First-principles data

Formula & Space group & System & Method & Remark & Result & measured \\
\hline
WTe$_2$ & P-6m2 & nanosheet, 1 monolayer & HSE06 & - & computed E$_g$^dir 1.459 eV; orientationally averaged effective hole mass (harmonic average) 0.358 m0 & - \\
SnAg$_6$Mg$_8$ & - & slab cut parallel to the (10-11) plane, film thickness ~13 Å, plane indexed on the ordered lattice, Li replacing the outermost Ag atoms & HSE12s & - & work function Φ 3.54 eV & - \\
Sn$_8$PtPd$_5$ & P2/m & - & MACE-MPA-0 (machine-learned potential) & - & V/N 22.1 Å³ per atom & - \\
KBPO4F & Cc & Al substituting for B, 1 in 6 & HSE06 & - & computed widest band gap in the vicinity of the Fermi level 7.694 eV; computed electronic gap between occupied and empty levels 7.694 eV & - \\
triclinic K2SeSO8 & P1, #1 & - & MACE-MPA-0 (machine-learned potential) & - & V/N 17.6 Å³ per atom & - \\
Cu$_2$AsO$_4$ & I4$_1$/amd & neutral copper-on-arsenic antisite defect, periodic cell with 28 atoms & HSE06 & - & electronic density of states near the Fermi level (within about 0.4 eV) 0.073 states/eV per atom; degree of spin polarisation around E$_F$ -99.66 %; net spin magnetization integrated over the cell 8 μB; maximum atom-resolved spin moment 0.715 μB & - \\
Ni2CuSb & Fm-3m & (110) surface, 8.3 Å film & r2SCAN+rVV10 & - & surface energy per unit area 1.31 J m-2 & - \\
Ti3Zn2N & P4132 & (001) surface, 8.4 Å film & LDA & doubtful: it includes the strain energy of another functional's geometry & surface energy per unit area 2.50 J m-2 & - \\
tetragonal H$_4$NBr & - & - & HSE06+D3 & - & m$_e$* 0.35 m0 & - \\
CoLaGe$_2$Si & Fmm2 & - & AM05 & - & electronic density of states near the Fermi level (within about 0.4 eV) 0.366 states/eV per atom & - \\
(11-20)-oriented AlCr$_2$C surface & R-3m & thickness t = 7.0 Å & PBEsol & - & electronic density of states near the Fermi level (within about 0.2 eV) 0.855 states/eV per atom; degree of spin polarisation around E$_F$ 18.02 %; maximum atom-resolved spin moment 2.064 μB & - \\
Pt3Ir2Co & Cmmm & - & PBEsol & - & net magnetization 0.40 μB per atom & - \\
Nb$_3$TaRu$_4$C$_6$ & P1 & - & PBEsol & - & enthalpy of formation -0.17 eV per atom & - \\
RhNb & P4/mmm & substitutional scandium impurity at the niobium site, 1 out of 16 & PET-OMat-S (machine-learned potential) & - & substitution energy -0.67 eV & - \\
zinc-blende ZnO & - & substitutional hydrogen impurity at the oxygen site, H doping level: 6.25% & r²SCAN & - & computed widest band gap in the vicinity of the Fermi level 1.726 eV; computed electronic gap between occupied and empty levels 0.000 eV & undoped ZnO (zinc blende, F-43m): band gap 3.27 eV \\
V6Ge2P & P31m & neutral Ge vacancy, 27-atom cell & r²SCAN & - & electronic density of states near the Fermi level (within about 0.4 eV) 0.711 states/eV per atom & - \\